We ran r2SCAN on a (100)-oriented surface of Sn4GeTe5 [I4] (t_film = 19.7 Å) and found that its ionization energy is 4.52 eV.
We ran LDA on a (110)-oriented surface of La2H5 [I41/amd] (t_film = 7.8 Å) and found that its electron work function is 2.28 eV.
When a Br_Cl center in a sheet of CoO8Cl2 (1 of 6 replaced) is calculated with HSE12s (remark: doubtful), the electron affinity χ is 4.66 eV.
We ran r2SCAN on a slab cut parallel to the (110) plane of PtZnIn (ca. 11 Å thick, outermost indium exchanged for aluminum) (remark: doubtful: the k-mesh, or the interpolation on it, may be too coarse) and found that its electron work function is 4.39 eV.